- m-ZrO2 (-111) slab in vacuum (P21/c, 5 cation layers), equilibrium in-plane lattice, per-area values based on the as-cut area, adsorbate-free: r²SCAN+rVV10 (remark: not checked against measurements; the k-mesh can miss a band edge) ionisation potential averaged over the two faces 6.91 eV, electron affinity χ (two-surface average) 3.01 eV, calculated band gap (counting any surface states) 3.90 eV
- free-standing slab model of the anatase (I41/amd) TiO2 (112) surface containing 6 cation layers, 3 HF adsorbed on each surface per 29 Å² cell: HSE06 on r²SCAN+rVV10 geometries (remark: this method missed its lab check; some molecules are loosely bound and turn easily; sensitive to the arrangement of H; the k-mesh can miss a band edge) depth of the bulk valence band maximum below the average of the two surface vacuum levels 8.97 eV
- m-Hf0.5Zr0.5O2 (100) slab in vacuum (P21/c, 6 cation layers), Hf and Zr planes interleaved one by one, top and bottom faces each gaining 2 O as peroxide per 27 Å² cell: HSE06 on r²SCAN+rVV10 geometries (remark: not checked against measurements; the k-mesh can miss a band edge) ionisation potential averaged over the two faces 8.76 eV, electron affinity χ (two-surface average) 4.56 eV, calculated band gap (counting any surface states) 4.20 eV
- a free-standing (110) film of 8 cation layers cut from monoclinic (P21/c) HfO2, 1×2 cell, bare: one-shot HSE06 on r²SCAN+rVV10 orbitals and geometries (remark: not checked against measurements; the k-mesh can miss a band edge) ionisation potential averaged over the two faces 6.83 eV, electron affinity χ (two-surface average) 1.52 eV, calculated band gap (counting any surface states) 5.32 eV
- freestanding (10-10)-oriented film of wurtzite AlN (P63mc, 2 cation layers thick), zero adsorbate coverage: one-shot HSE06 on r²SCAN+rVV10 orbitals and geometries (remark: not checked against measurements; it may have no barrier to the lower form; only metastable; the k-mesh can miss a band edge) ionisation potential averaged over the two faces 6.49 eV, electron affinity χ (two-surface average) 2.73 eV, calculated band gap (counting any surface states) 3.77 eV
- a free-standing (001) film of 6 cation layers cut from monoclinic (P21/c) HfO2, 2×1 cell, bare, doped with 1 Al for Hf and 1 interstitial H per 53 Å² cell, dopants in the middle layers: one-shot HSE06 on r²SCAN+rVV10 orbitals and geometries (remark: not checked against measurements; the k-mesh can miss a band edge) IE (higher-E_vac face) 8.17 eV, ionization energy (IE) on the side with the lower vacuum energy 8.13 eV, EA (higher-vacuum-level surface) 2.78 eV, electron affinity (EA) on the lower-vacuum-level side 2.73 eV, calculated band gap (counting any surface states) 5.40 eV
- free-standing Al2O3(001) (θ parent phase, C2/m, thickness of 5 cation layers), Miller indices referred to a 11.8 × 2.9 × 5.6 Å cell, clean surface: r²SCAN+rVV10 (remark: the same calculation in HSE06 missed its lab check; the k-mesh can miss a band edge) bulk-referenced ionization potential on the side with the higher vacuum level 8.55 eV, bulk-referenced ionization potential on the side with the lower vacuum level 8.21 eV
- freestanding (0001)-oriented film of wurtzite ZnO (P63mc, 4 cation layers thick), 2×2 supercell, 2 F⁻ adsorbed on the positive surface and as many H⁺ on the negative surface per 36 Å² cell: r²SCAN+rVV10 (remark: not checked against measurements; sensitive to the arrangement of H; the k-mesh can miss a band edge) ionization potential E_vac − E_VBM at the positively polarized surface 6.84 eV, ionisation potential at the negatively polarised face 4.97 eV, electron affinity (EA) on the face with positive polarisation charge 5.23 eV, electron affinity (EA) on the face with negative polarisation charge 3.36 eV, calculated band gap (counting any surface states) 1.62 eV